Compound & Case & Theory & Remark & Result \\
\hline
an isolated pair of neutral Ag and Ir atoms & lowest electronic state found, the interaction energy over the bare nuclei's repulsion & scalar-relativistic r2SCAN & not checked against measurements; lacks spin-orbit coupling, which matters here & interatomic screening function at 1.1 Å separation 0.00355; interatomic screening function at 1.2 Å separation 0.00248; interatomic screening function at 1.3 Å separation 0.00172; interatomic screening function at 1.4 Å separation 0.00118; interatomic screening function at 1.5 Å separation 0.000799; interatomic screening function at 1.6 Å separation 0.000532 \\
gas-phase reaction Zr(MeCp)2Me(OMe) + NH3 → Zr(MeCp)2Me(NH2) + MeOH & - & r2SCAN-D4//ωB97M-V & not checked against measurements; the saddle lies below the separated products; the barrier from the reactants' complex may be much higher & apparent enthalpy barrier of the single step at 298 K, relative to infinitely separated reactants 60.5 kJ/mol \\
cyclic BBB adsorbed on the Mo(321) surface & - & rev-vdW-DF2 & this method missed its lab check & E$_{form}$ using BH$_3$ gas and H$_2$ gas as references -4.54 eV \\
2H-AlN & Sr replacing Al & r2SCAN & - & shortest Sr–N bond length, q = 0 2.27 Å; Sr dopant offset from the lattice site at q = 0 0.16 Å; shortest Sr–N bond length, q = -1 2.30 Å; Sr dopant offset from the lattice site at q = -1 0.02 Å \\
hydroxylated m-HfO$_2$($\bar{1}$11) slab with 2.3 singly coordinated and 2.3 bridge-bonded OH groups per nm² of surface & surface Hf atom (bonded to 6 O, and to C of the adsorbate; 1.5 Å below the adsorbate-free surface's top heavy atom; one of 2 alike) beside intact adsorbed MgCp2, adsorbed at a surface density of 0.76 × 10¹⁴ per cm² & HSE06 ΔSCF on r2SCAN+rVV10 geometries & its lab check passed, but had no case like this; partly dissociated, with a bond stretched by over 18%; less sure for a transition metal in a compound & Hf 4f7/2 binding energy shift relative to the substrate peak 0.01 eV \\
layered hexagonal (held flat) AlN with Zn on 6.25% of the cation sites and W on 2.08% of the cation sites & stress-free, one quasi-random Al44Zn3WN48 cell & LDA & not checked against measurements & energy difference from the wurtzite phase, E − E$_{wurtzite}$ 170.5 meV per formula unit \\
amorphous In-Zn oxide (In:Zn = 1:5) & O vacancy (charge +1; the missing O was bonded to 1 In and 3 Zn; nearest metals Zn at 1.3 Å, Zn at 1.7 Å, Zn at 2.3 Å, In at 2.6 Å and Zn at 3.3 Å) & r2SCAN & not checked against measurements; a learned potential made the glass; it may ionize in a larger cell; this form is never the stable one in HSE06 & In, Ga and H hyperfine-induced ESR width (SD of the full spectrum about its centre) 10.7 mT; root-mean-square width of the entire electron spin resonance spectrum arising from indium, gallium and hydrogen hyperfine interactions (neglecting the nucleus that broadens it most) 4.1 mT; spin participation number divided by the number of atoms in the cell (N ≈ 150) 0.079 \\
isolated F⁰–Cu⁰ atom pair & lowest state found, classical two-body scattering using the repulsive portion of V(R), COM collision energy & scalar-relativistic CCSD(T) & not checked against measurements & momentum-transport cross section for collisions at 100 eV 2.30 Å²; momentum-transport cross section for collisions at 300 eV 1.33 Å²; momentum-transport cross section for collisions at 1000 eV 0.644 Å²; momentum-transport cross section for collisions at 3000 eV 0.298 Å² \\